First-principles data

1. α-quartz SiO2(10-10) with 7.6 vicinal silanols per nm², band of the rock of CH3 bonded to Si (mixed with the antisymmetric Si-C stretch of CH3 bonded to Si; the 2nd highest in wavenumber of 3 such; 2 modes per cell) at the reacting site after the step O-H* + SiMe3(NMe2) → O-SiMe3* + HNMe2, 1.3 nm² cell: r2SCAN+rVV10 (remark: such values missed their lab check in r2SCAN+rVV10; the product may have lower forms) harmonic wave number of the lowest-energy mode in the band 767 cm^-1, harmonic wave number of the uppermost mode in the band 771 cm^-1
2. monoclinic HfO2 (P21/c), Ca on Hf's site next to N on O's site, charge +3, on the O site with 3 Hf at 2.04 to 2.14 Å: r²SCAN net Bader charge of one hafnium atom located 4.4 Å from the centre of the defect 2.63 e, net Bader charge of one oxygen atom located 4.7 Å from the centre of the defect -1.32 e